At the r²SCAN level, AlGaMo6 (Pm-3) shows an absorption of a small sphere in water (400 to 700 nm) of 9.0 μm²/μm³ and an absorption of a small sphere in water (700 to 1350 nm) of 3.3 μm²/μm³. According to r²SCAN, Y2Ni4GeSb3 (P-4m2) has an absorption of a small sphere in water (400 to 700 nm) of 17 μm²/μm³ and an absorption of a small sphere in water (700 to 1350 nm) of 7.4 μm²/μm³. At the r²SCAN level, La2Pt4ZnGe3 (P-4m2) shows an absorption of a small sphere in water (400 to 700 nm) of 20 μm²/μm³ and an absorption of a small sphere in water (700 to 1350 nm) of 7.3 μm²/μm³. At the r²SCAN level, Al5Sc4La (P4/mmm) shows an absorption of a small sphere in water (400 to 700 nm) of 14 μm²/μm³ and an absorption of a small sphere in water (700 to 1350 nm) of 3.8 μm²/μm³. At the r²SCAN level, SnGaZr4N2 (P-6m2) shows an absorption of a small sphere in water (400 to 700 nm) of 14 μm²/μm³ and an absorption of a small sphere in water (700 to 1350 nm) of 6.0 μm²/μm³. At the r²SCAN level, RhRu5Hf6 (Immm) shows an absorption of a small sphere in water (400 to 700 nm) of 12 μm²/μm³ and an absorption of a small sphere in water (700 to 1350 nm) of 5.7 μm²/μm³. According to r²SCAN, MgNaRb2F6 (Fm-3m) has an absorption of a small sphere in water (400 to 700 nm) of 0.34 μm²/μm³ and an absorption of a small sphere in water (700 to 1350 nm) of 3.5 μm²/μm³. According to r²SCAN+rVV10, SnLa4GeTe2 (P2/m) has an absorption of a small sphere in water (400 to 700 nm) of 14 μm²/μm³ and an absorption of a small sphere in water (700 to 1350 nm) of 6.7 μm²/μm³. According to r²SCAN, LaPdAuSn (P-3m1) has an absorption of a small sphere in water (400 to 700 nm) of 18 μm²/μm³ and an absorption of a small sphere in water (700 to 1350 nm) of 10 μm²/μm³. According to r²SCAN, Co2Si3 (P-3m1) has an absorption of a small sphere in water (400 to 700 nm) of 11 μm²/μm³ and an absorption of a small sphere in water (700 to 1350 nm) of 5.0 μm²/μm³. At the r²SCAN level, Al6NiLa2Si4 (R-3m) shows an absorption of a small sphere in water (400 to 700 nm) of 11 μm²/μm³ and an absorption of a small sphere in water (700 to 1350 nm) of 5.3 μm²/μm³. According to r²SCAN, Sn2PtSrSi (I4mm) has an absorption of a small sphere in water (400 to 700 nm) of 12 μm²/μm³ and an absorption of a small sphere in water (700 to 1350 nm) of 5.8 μm²/μm³. At the r²SCAN level, Pt5Rh4Ti4 (I4/m) shows an absorption of a small sphere in water (400 to 700 nm) of 8.1 μm²/μm³ and an absorption of a small sphere in water (700 to 1350 nm) of 3.3 μm²/μm³. According to r²SCAN, AlNiCoMg (F-43m) has an absorption of a small sphere in water (400 to 700 nm) of 21 μm²/μm³ and an absorption of a small sphere in water (700 to 1350 nm) of 5.1 μm²/μm³. At the r²SCAN level, W3CrB2 (Fmm2) shows an absorption of a small sphere in water (400 to 700 nm) of 11 μm²/μm³ and an absorption of a small sphere in water (700 to 1350 nm) of 4.1 μm²/μm³. According to r²SCAN, Ni2AgS3 (P-3m1) has an absorption of a small sphere in water (400 to 700 nm) of 16 μm²/μm³ and an absorption of a small sphere in water (700 to 1350 nm) of 4.0 μm²/μm³. According to r²SCAN, TaHf2Mg3N6 (C2/m) has an absorption of a small sphere in water (400 to 700 nm) of 1.1 μm²/μm³ and an absorption of a small sphere in water (700 to 1350 nm) of 18 μm²/μm³. At the r²SCAN level, AgCu3 (Imma) shows an absorption of a small sphere in water (400 to 700 nm) of 31 μm²/μm³ and an absorption of a small sphere in water (700 to 1350 nm) of 0.80 μm²/μm³. At the r²SCAN level, Sr2TlSi2 (Cmmm) shows an absorption of a small sphere in water (400 to 700 nm) of 19 μm²/μm³ and an absorption of a small sphere in water (700 to 1350 nm) of 12 μm²/μm³. At the r²SCAN level, Sn2GaTa5 (I4/mcm) shows an absorption of a small sphere in water (400 to 700 nm) of 13 μm²/μm³ and an absorption of a small sphere in water (700 to 1350 nm) of 4.8 μm²/μm³. According to r²SCAN, PdIrNbTa (Pmmm) has an absorption of a small sphere in water (400 to 700 nm) of 12 μm²/μm³ and an absorption of a small sphere in water (700 to 1350 nm) of 4.8 μm²/μm³. According to r²SCAN, Ti6Au2ON (Fm-3m) has an absorption of a small sphere in water (400 to 700 nm) of 16 μm²/μm³ and an absorption of a small sphere in water (700 to 1350 nm) of 4.7 μm²/μm³. At the r²SCAN level, FeRhIrAl (F-43m) shows an absorption of a small sphere in water (400 to 700 nm) of 9.3 μm²/μm³ and an absorption of a small sphere in water (700 to 1350 nm) of 4.8 μm²/μm³. At the r²SCAN+rVV10 level, Au3CuBa2Sb4 (P-4m2) shows an absorption of a small sphere in water (400 to 700 nm) of 15 μm²/μm³ and an absorption of a small sphere in water (700 to 1350 nm) of 8.5 μm²/μm³.